Simulation summary

In on Si's site next to In on Si's site in diamond cubic Si (space group Fd-3m) (net spin 0 μB at charge 0 and 1 μB at charge -1) was studied in DD-r2SCAN (remark: from an extrapolated curve; such barriers missed their lab check, and real ones can be far lower), where its classical electron capture barrier at charge 0 from the configuration coordinate diagram equals 0.06 eV.

The P_N–Ca_Ga pair in wurtzite gallium nitride (space group P63mc) (N↑ − N↓ equivalent to 1 μB at q = +2 and 0 μB at q = +1, higher-lying local minimum at q = +1) was studied in DD-r2SCAN (remark: it has rearranged away from the named sites; one charge is never the lowest (negative U); such barriers missed their lab check, and real ones can be far lower), where its classical electron capture barrier at charge +2 from the configuration coordinate diagram equals 1.32 eV, its non-radiative electron-capture barrier by Marcus theory, starting from charge state +2 equals 1.26 eV and its Marcus-theory energy barrier to hole capture, initial charge +1 equals 0.02 eV.

The point defect Mo_Al in α-alumina (space group R-3c) (total magnetic moment 1 μB for q = +2 and 2 μB for q = +1) was studied in r2SCAN (remark: from an extrapolated curve; such barriers missed their lab check, and real ones can be far lower), where its hole capture barrier Eb (classical, CCD, initial charge state q = +1) equals 0.08 eV.

The point defect N_O in hafnium silicate (space group I41/amd) (N↑ − N↓ equivalent to 2 μB at q = +3 and 1 μB at q = +2, higher-lying local minimum at q = +2) was studied in r2SCAN (remark: one charge is never the lowest (negative U); the same atoms are lower as another defect; the spin is unsure; from an extrapolated curve; such barriers missed their lab check, and real ones can be far lower), where its classical electron capture barrier at charge +3 from the configuration coordinate diagram equals 1.98 eV, its non-radiative electron-capture barrier by Marcus theory, starting from charge state +3 equals 1.90 eV and its Marcus-theory energy barrier to hole capture, initial charge +2 equals 0.11 eV.

The H_i–Mg_Hf pair in m-hafnium oxide (total magnetic moment 1 μB for q = 0 and 0 μB for q = -1) was studied in HISS (remark: one charge is never the lowest (negative U); such barriers missed their lab check, and real ones can be far lower), where its classical electron capture barrier at charge 0 from the configuration coordinate diagram equals 2.13 eV.

C on Si's site next to a vacancy of N in β-Si3N4 (space group P63/m) (on the N site with 3 Si neighbours at a mean 1.74 Å, net spin 0 μB at charge -1 and 1 μB at charge -2, in a metastable form at charge -2) was studied in DD-r2SCAN (remark: such barriers missed their lab check, and real ones can be far lower), where its classical electron capture barrier at charge -1 from the configuration coordinate diagram equals 0.00 eV and its non-radiative electron-capture barrier by Marcus theory, starting from charge state -1 equals 0.00 eV.

The Si_C–Mg_Si pair in 4H-silicon carbide (carbon and silicon sites both quasi-cubic, net magnetic moments of 2 and 1 μB for charge states +2 and +1 respectively, charge state +1 in a metastable configuration) was studied in HSE06 (remark: one charge is never the lowest (negative U); it has rearranged away from the named sites; from an extrapolated curve; such barriers missed their lab check, and real ones can be far lower), where its classical electron capture barrier at charge +2 from the configuration coordinate diagram equals 0.50 eV.

The H_i–N_O pair in c-indium oxide (N↑ − N↓ equivalent to 1 μB at q = +3 and 0 μB at q = +2, higher-lying local minimum at q = +2) was studied in DD-r2SCAN (remark: it has rearranged away from the named sites; one charge is never the lowest (negative U); the pair isn't bound at some charges; from an extrapolated curve; such barriers missed their lab check, and real ones can be far lower), where its classical electron capture barrier at charge +3 from the configuration coordinate diagram equals 0.00 eV.

The point defect Pd_Mg in magnesium oxide (space group Fm-3m) (total magnetic moment 2 μB for q = 0 and 1 μB for q = -1) was studied in DD-r2SCAN (remark: from an extrapolated curve; such barriers missed their lab check, and real ones can be far lower), where its classical electron capture barrier at charge 0 from the configuration coordinate diagram equals 0.54 eV.

Within r2SCAN, the point defect N_O in rhombohedral lanthanum aluminate (space group R-3c) (total magnetic moment 1 μB for q = +4 and 0 μB for q = +3) (remark: it has rearranged away from the named sites; one charge would lose its carrier to a band; such barriers missed their lab check, and real ones can be far lower) is found to have a classical electron capture barrier at charge +4 from the configuration coordinate diagram of 2.05 eV.

The point defect Sr_Al in 2H-aluminum nitride (N↑ − N↓ equivalent to 3 μB at q = +2 and 2 μB at q = +1, higher-lying local minimum at q = +1) was studied in HSE06 (remark: the spin is unsure; the carrier changes its orbital on the way; such barriers missed their lab check, and real ones can be far lower), where its hole capture barrier Eb (classical, CCD, initial charge state q = +1) equals 0.09 eV and its Marcus-theory energy barrier to hole capture, initial charge +1 equals 0.07 eV.

Within DD-r2SCAN, the V_O–N_O pair in beta-gallium oxide (space group C2/m) (3-fold Ga-coordinated O site (mean distance 1.91 Å) and 4-fold Ga-coordinated O site (mean distance 2.01 Å), total magnetic moment 1 μB for q = 0 and 0 μB for q = -1, metastable configuration for q = -1) (remark: one charge is never the lowest (negative U); such barriers missed their lab check, and real ones can be far lower) is found to have a classical electron capture barrier at charge 0 from the configuration coordinate diagram of 0.01 eV and a non-radiative electron-capture barrier by Marcus theory, starting from charge state 0 of 0.00 eV.